Simulation summary

At the rev-vdW-DF2 level, the reaction Cu(hfac)(cod)* → Cu(cod)* + hfac* on Al-terminated θ-CuAl2(001) precovered with 21.9 Cu per nm² (1.83 nm² cell, cod: 1,5-cyclooctadiene, hfac: hexafluoroacetylacetonate) (remark: this method missed its lab check on clean surfaces' barriers; the saddle has no imaginary mode on a rigid slab; the surface itself rearranges; counts from the reactant's rearranged layer; the layer is metastable; an earlier saddle may be higher) shows an apparent activation energy relative to the gas-phase reactant of -1.98 eV.

According to LAK on r2SCAN geometries, an O atom (bonded to 2 Ga and 1 Zn; 2.78 Å from the defect) at an O vacancy holding two H (charge +2; as one H on metal and a hydroxyl; the missing O was bonded to 2 Ga and 1 Zn; nearest metals Zn at 1.7 Å, Ga at 1.8 Å, Ga at 3.1 Å, Ga at 3.3 Å and Ga at 3.3 Å) in amorphous Ga-Zn oxide (Ga:Zn = 2:1) (remark: such values missed their lab check; a learned potential made the glass; includes a lasting rearrangement of the glass) has a ¹⁷O quadrupole coupling constant (C_Q) of 5.46 MHz.

According to r2SCAN ΔSCF, a S-vacancy complex (Va_C–S_C) in diamond (carbon) (charge 0, atom: C with 4 C at 1.54 to 1.57 Å, 3.1 Å from the defect) (remark: such values missed their lab check; one k-point can split like atoms by about 0.3 eV) has a C 1s BE shift vs. pristine crystal of 0.13 eV, an initial-state C 1s binding-energy shift with respect to the pristine crystal of 0.22 eV and a final-state contribution to the C 1s core-level shift relative to the perfect crystal of -0.09 eV.

According to r2SCAN+rVV10, the reaction AlMe2* → AlMe* + Me* (further dissociation; following AlMe3 → AlMe2* + Me*; the grafted Al is bonded to three Cu of the surface) on clean Cu(111) (0.88 nm² cell) has a Bader charge on the reacting Cu atom in the transition state of -0.07 e, a Bader charge on the reacting Al atom in the transition state of 1.91 e and a Bader charge on the reacting C atom in the transition state of -0.36 e.

At the r2SCAN ΔSCF on r2SCAN+rVV10 geometries level, a Hf atom (in C8H19HfN2O2; bonded to 2 N and 2 O, and to 2 O of the surface) of the adsorbed product of the step O-Hf(NEtMe)3* + AcOH → O-Hf(NEtMe)2(OAc)* + HNEtMe (earlier: Hf(NEtMe)4 binds at O-H and loses NEtMe as HNEtMe) on α-cristobalite SiO2(101) slab with single (Q3) silanols at a coverage of 4.9 nm⁻² (coverage 0.61 per nm²) (remark: its lab check passed, but had no case like this; its calibration, in a metal, may not carry over; the product may have lower forms; less sure for a transition metal in a compound) shows a binding energy Eb of the hafnium 4f7/2 level with respect to the vacuum level of the surface without adsorbates (calibrated to one measured line) of 21.13 eV.

According to r2SCAN, near-interface oxygen vacancy in a-Al2O3/a-SiO2 (0.9 Å into the amorphous SiO2 from interface 1, total charge +1, reaction: Si-H-Si → Si-Si + H on a nearby anion) (remark: one path at one site in one model; not checked against measurements) has an activation energy of the forward reaction of 1.24 eV, a reverse barrier of 1.04 eV and an energy of the final state relative to the initial state of 0.20 eV.

At the r2SCAN with HSE06 band edges level, Cd on Zr's site in HfZrO4 (P21) (an ordered alloy, in the growth that favours it most, with chemical potentials relative to the elements of -1.42 eV for Cd and -9.04 eV for Zr) (remark: not checked against measurements) shows a ΔEf(q = 0) with the Fermi energy at the VBM of 3.47 eV, a ΔEf(q = -1) with the Fermi energy at the VBM of 4.50 eV, a ΔEf(q = -2) with the Fermi energy at the VBM of 5.61 eV and a defect formation enthalpy with the Fermi energy at midgap of -0.10 eV.

At the r2SCAN level, a free-standing 0.43 nm diameter [100] nanowire of TaN (Fm-3m) (6 atoms per repeat, as Ta3N3) shows an average bond length change upon relaxation from the ideal cut of -2.6 % and a largest center-to-center distance between atoms across the nanowire of 3.1 Å.

According to r2SCAN, an In atom (bonded to 6 O; 3.87 Å from the defect) at an O vacancy (charge +2; the missing O was bonded to 3 In and 1 Ga; nearest metals Ga at 2.3 Å, In at 2.3 Å, In at 2.4 Å, In at 2.7 Å and Ga at 2.9 Å) in a-InGaO (In:Ga = 1:2) (remark: such values missed their lab check, which had only other elements; a learned potential made the glass) has a ¹¹⁵In NMR quadrupolar coupling parameter C_Q of -212 MHz and a η (EFG) of 0.66.

At the RPBE level, an isolated Ta adatom on Pt(111) under 1.5% biaxial compressive strain (remark: not checked against measurements) shows a lowest-barrier direction's hop activation energy of 0.152 eV.

According to HSE06 on r2SCAN+rVV10 geometries, wurtzite ZnO with Be on 25% of the cation sites ((0001) film at -2% biaxial strain, one quasi-random Zn36Be12O48 cell, uniform polarization reversal through the layered hexagonal structure) has a theoretical Eg (at the transition state) of 3.31 eV.

At the HSE06 level, a defect pair of interstitial F and antisite Si on the C sublattice (F_i–Si_C) in 4H-carborundum (P63mc, #186) (on the quasi-cubic site of C, net spin 1 μB at charge +2 and 0 μB at charge +1, in a metastable form at charge +1) (remark: one charge is never the lowest (negative U); such values missed their lab check) shows an emission linewidth at 0 K for electron capture by the +2 charge state of 0.49 eV.

According to transition-state theory on rev-vdW-DF2//r2SCAN+rVV10, the etch step (*GeH)(*Si)2Si(OH) + HF(g) + HF(g) → (*GeH)(*Si)SiF(OH) + *SiH + HF(g) (HF breaking the Si-Si back bond, with a second HF as the proton's relay) on Si0.5Ge0.5(100), with OH on each dimer's Si and H on its Ge, on alternate sides of the row (at the Si that starts bonded to O at 1.66, Si at 2.35, Si at 2.36 and Ge at 2.47 Å, whose 2.35 Å bond breaks, 1.22 nm² cell) (remark: r2SCAN+rVV10 missed its lab check on barriers; one random arrangement of the alloy) has a log₁₀[k(25 °C)/s⁻¹] for reaction from the adsorbed complex of -8.2, a log₁₀[k(250 °C)/s⁻¹] for reaction from the adsorbed complex of 0.6 and a log₁₀[k(600 °C)/s⁻¹] for reaction from the adsorbed complex of 5.4.

According to harmonic transition-state theory on r2SCAN+rVV10//rev-vdW-DF2, the reaction Ru(dmbd)(CO)3* → Ru(CH3C(CH2)C(CH2)CH2)(CO)3* + H* on Al-terminated RuAl(100) precovered with 1.2 dmbd per nm² (1.61 nm² cell, dmbd: 2,3-dimethylbutadiene) (remark: the same calculation in rev-vdW-DF2 missed its lab check on clean surfaces' barriers; the barrier may be far too high, as the path may not begin at the reactant's lowest pose; any barrier to entering the layer is left out; may be too fast, as any rise to the separated fragments isn't counted) has a log10 of the reactive sticking coefficient at 300 °C, neglecting site blocking by the layer of -8.3.

According to HSE06, a Bi substitutional on Si (Bi_Si) in beta-trisilicon tetranitride (charge 0, spin 1/2, about Cs symmetry, nucleus: Si with 4 N at 1.69 to 1.76 Å, 3.97 Å from the atom with the most spin) (remark: this charge is never the stable one; the isotropic part lacks core polarization) has a ²⁹Si isotropic hyperfine coupling constant of 5.18 MHz and a ²⁹Si anisotropic hyperfine parameter b (with A∥ = a + 2b) of -0.88 MHz.

At the r2SCAN level, an In atom (bonded to 5 O; 3.63 Å from the defect) at interstitial H (charge +1; as a hydroxyl; nearest metals Ga at 2.4 Å, In at 2.6 Å, Ga at 2.6 Å, In at 2.9 Å and In at 2.9 Å) in amorphous In-Ga-Zn oxide (In:Ga:Zn = 3:1:1) (remark: such values missed their lab check, which had only other elements; a learned potential made the glass) shows a ¹¹⁵In NMR quadrupolar coupling parameter C_Q of 147 MHz and a η (EFG) of 0.66.